Q: What does r2SCAN with HSE06 band edges give for a C substitutional on O in hexagonal lanthanum oxide (No. 164) (at the 1a Wyckoff position with 6 La + 6 O neighbours, average distance 2.94 Å) (remark: such peaks were too low in GaN)?
A: The emission peak if radiative (hole capture at charge 0) is 1.33 eV.

Q: What does r2SCAN with HSE06 band edges + a polaron self-interaction correction give for Be on Al's site in MgAl2O4 spinel (Fd-3m) (remark: such peaks were too low in GaN; this method missed its lab check on levels)?
A: The emission peak if radiative (electron capture at charge 0) is 3.50 eV.

Q: What does r2SCAN with HSE06 band edges give for a C substitutional on O in cubic perovskite strontium titanate (remark: such peaks were too low in GaN)?
A: The emission peak if radiative (hole capture at charge -2) is 1.56 eV.

Q: What does r2SCAN with HSE06 band edges + a polaron self-interaction correction give for Sr on In's site in bixbyite In2O3 (Ia-3) (on the 8a site with 6 O neighbours at a mean 2.18 Å) (remark: such peaks were too low in GaN; this method missed its lab check on levels)?
A: The emission peak if radiative (electron capture at charge 0) is 0.81 eV.

Task: estimate the r2SCAN with HSE06 band edges result for interstitial Ru in B-Ta2O5 (C2/c) (remark: a lower state may be missing; a charge may not be stable; such peaks were too low in GaN).
Answer: emission peak if radiative (electron capture at charge +3) 1.66 eV

Q: What does r2SCAN with HSE06 band edges give for a Mo substitutional on Al in Al7 In1 N8 (No. 8) (alloy with ordered site occupancy, 4b crystallographic site with 4 adjacent nitrogen atoms, 1.90 Å away on average) (remark: such peaks were too low in GaN)?
A: The emission peak if radiative (electron capture at charge +2) is 2.13 eV.

Q: What does r2SCAN with HSE06 band edges give for a Zr substitutional on Al in rhombohedral aluminum fluoride (remark: such peaks were too low in GaN; this method missed its lab check on levels)?
A: The emission peak if radiative (hole capture at charge 0) is 6.11 eV.

Task: estimate the r2SCAN with HSE06 band edges result for a C substitutional on Al in Al3 N4 Y1 (No. 8) (ordered alloy, Wyckoff position 2a, coordinated by 4 N at an average distance of 1.96 Å) (remark: such peaks were too low in GaN; this method missed its lab check on levels).
Answer: emission peak if radiative (hole capture at charge -1) 1.36 eV

Task: estimate the r2SCAN with HSE06 band edges + a polaron self-interaction correction result for an Al substitutional on Hf in monoclinic hafnium oxide (remark: a charge may not be stable; such peaks were too low in GaN; this method missed its lab check on levels).
Answer: emission peak if radiative (electron capture at charge 0) 3.28 eV

Q: What does r2SCAN with HSE06 band edges give for C in an interstitial position in tetragonal lead titanate (remark: a lower state may be missing; such peaks were too low in GaN)?
A: The emission peak if radiative (hole capture at charge 0) is 0.81 eV.

Task: estimate the r2SCAN with HSE06 band edges + a polaron self-interaction correction result for interstitial Al in B-Nb2O5 (C2/c) (remark: a lower state may be missing; such peaks were too low in GaN).
Answer: emission peak if radiative (hole capture at charge +2) 2.68 eV

Q: What does r2SCAN with HSE06 band edges + a polaron self-interaction correction give for La on Al's site in wurtzite AlN (P63mc) (remark: such peaks were too low in GaN)?
A: The emission peak if radiative (electron capture at charge +1) is 4.02 eV.